DFT results

Calculations on AgPb2ClBr4(100) surface in No. 12 (11.9 Å film) with DFT (PBEsol) yield an average nearest-neighbor distance of 2.757 angstrom, a separation of the film's two opposite outermost atomic planes of 11.76 angstrom and a min. internuclear distance of 2.540 angstrom.
With r2SCAN meta-GGA, we obtain for MgCu2SiS4(100) surface in No. 121 (10.8 Å film) an average nearest-neighbor distance of 2.181 angstrom, a separation of the film's two opposite outermost atomic planes of 10.83 angstrom and a min. internuclear distance of 2.075 angstrom.
With r2SCAN meta-GGA, we obtain for PtSbAs(001) surface in No. 198 (6.2 Å film) an average nearest-neighbor distance of 2.500 angstrom, a separation of the film's two opposite outermost atomic planes of 4.532 angstrom and a min. internuclear distance of 2.425 angstrom.
Calculations on MgPd3P(010) surface in No. 11 (3.9 Å film) with r2SCAN meta-GGA yield an average nearest-neighbor distance of 2.394 angstrom, a separation of the film's two opposite outermost atomic planes of 2.128 angstrom and a min. internuclear distance of 2.323 angstrom.
Calculations on UPO4Cl(001) surface in No. 63 (7.0 Å film) with DFT (PBEsol) yield an average nearest-neighbor distance of 1.809 angstrom, a separation of the film's two opposite outermost atomic planes of 5.102 angstrom and a min. internuclear distance of 1.538 angstrom.
Calculations on the (110) surface of Ir5CoAl4 in P4/mmm (8.4 Å film) with DFT (PBEsol) yield an average nearest-neighbor distance of 2.525 angstrom, a separation of the film's two opposite outermost atomic planes of 6.649 angstrom and a min. internuclear distance of 2.477 angstrom.
With DFT (PBEsol), we obtain for a (100) film of Mn2Ga5 (about 9 Å thick, with In for the outermost Ga) an average nearest-neighbor distance of 2.532 angstrom, an out-of-plane distance between the outermost atoms of 8.326 angstrom and a d_NN between a substituted site and the rest of the film of 2.786 angstrom.
Calculations on the (110) surface of Ta5Mo3 in P4/mmm (11.4 Å film) with r2SCAN meta-GGA yield an average nearest-neighbor distance of 2.716 angstrom, a separation of the film's two opposite outermost atomic planes of 9.071 angstrom and a min. internuclear distance of 2.658 angstrom.
Calculations on a sheet of TaPt2SSe5 in Cm (1 layer) with r2SCAN+D3(BJ) yield an average nearest-neighbor distance of 2.465 angstrom, an out-of-plane distance between the outermost atoms of 3.466 angstrom, an a-axis length of 3.595 angstrom and a cell parameter along the b axis of 18.29 angstrom.
Calculations on Zr2Sn(101) surface in No. 140 (6.6 Å film) with r2SCAN meta-GGA yield an average nearest-neighbor distance of 2.917 angstrom, a separation of the film's two opposite outermost atomic planes of 5.031 angstrom and a min. internuclear distance of 2.881 angstrom.
With DFT (PBEsol), we obtain for a (10-10) slab of Ba2LaAg6 (about 7 Å thick ({11-20} on the underlying hexagonal axes), with Hg for the outermost Ag) an average nearest-neighbor distance of 2.992 angstrom, an out-of-plane distance between the outermost atoms of 4.923 angstrom and a d_NN between a substituted site and the rest of the film of 2.822 angstrom.
Calculations on the (101) surface of PuIn in P4/mmm (10.5 Å film) with DFT (PBEsol) yield an average nearest-neighbor distance of 3.098 angstrom, a separation of the film's two opposite outermost atomic planes of 8.048 angstrom and a min. internuclear distance of 3.074 angstrom.
With r2SCAN meta-GGA, we obtain for Ba2SrCa(110) surface in No. 99 (6.8 Å film) an average nearest-neighbor distance of 3.888 angstrom, a separation of the film's two opposite outermost atomic planes of 3.616 angstrom and a min. internuclear distance of 3.776 angstrom.
Calculations on a (010) slab of Sc6SiSe5 (about 12 Å thick ({110} on the underlying cubic axes), with Y for the outermost Sc) with DFT (PBEsol) yield an average nearest-neighbor distance of 2.656 angstrom, an out-of-plane distance between the outermost atoms of 9.989 angstrom and a d_NN between a substituted site and the rest of the film of 2.665 angstrom.
With r2SCAN meta-GGA, we obtain for La2Au(001) surface in No. 62 (9.4 Å film) an average nearest-neighbor distance of 2.994 angstrom, a separation of the film's two opposite outermost atomic planes of 7.901 angstrom and a min. internuclear distance of 2.935 angstrom.
Calculations on Rh2ZnGe(110) surface in No. 225 (8.4 Å film) with r2SCAN meta-GGA yield an average nearest-neighbor distance of 2.534 angstrom, a separation of the film's two opposite outermost atomic planes of 6.852 angstrom and a min. internuclear distance of 2.485 angstrom.
Calculations on Zr2ZnAl(100) surface in No. 139 (4.3 Å film) with r2SCAN meta-GGA yield an average nearest-neighbor distance of 2.785 angstrom, a separation of the film's two opposite outermost atomic planes of 2.271 angstrom and a min. internuclear distance of 2.771 angstrom.
Calculations on MgHg2Zn2Te5(100) surface in No. 44 (4.4 Å film) with HSE06 hybrid DFT yield an average nearest-neighbor distance of 2.665 angstrom, a separation of the film's two opposite outermost atomic planes of 3.266 angstrom and a min. internuclear distance of 2.579 angstrom.
Calculations on the (10-10) surface of ZrMoN2 in P31m (6.0 Å film) with r2SCAN meta-GGA yield an average nearest-neighbor distance of 1.981 angstrom, a separation of the film's two opposite outermost atomic planes of 4.768 angstrom and a min. internuclear distance of 1.813 angstrom.
Calculations on Ti3VAl2N2(11-20) surface in No. 156 (5.9 Å film) with r2SCAN meta-GGA yield an average nearest-neighbor distance of 2.137 angstrom, a separation of the film's two opposite outermost atomic planes of 4.454 angstrom and a min. internuclear distance of 1.885 angstrom.
Calculations on Au2GeBi2(010) surface in No. 2 (6.0 Å film) with DFT (PBEsol) yield an average nearest-neighbor distance of 2.721 angstrom, a separation of the film's two opposite outermost atomic planes of 4.259 angstrom and a min. internuclear distance of 2.559 angstrom.
Calculations on the (10-10) surface of ZrNiGa in P-62m (17.7 Å film) with r2SCAN meta-GGA yield an average nearest-neighbor distance of 2.556 angstrom, a separation of the film's two opposite outermost atomic planes of 16.38 angstrom and a min. internuclear distance of 2.457 angstrom.
With r2SCAN meta-GGA, we obtain for the (100) surface of Ca2Zn3 in P4/mbm (14.1 Å film) an average nearest-neighbor distance of 2.777 angstrom, a separation of the film's two opposite outermost atomic planes of 13.45 angstrom and a min. internuclear distance of 2.545 angstrom.
With r2SCAN meta-GGA, we obtain for Pd6ZnIn5(010) surface in No. 12 (13.7 Å film) an average nearest-neighbor distance of 2.714 angstrom, a separation of the film's two opposite outermost atomic planes of 11.72 angstrom and a min. internuclear distance of 2.596 angstrom.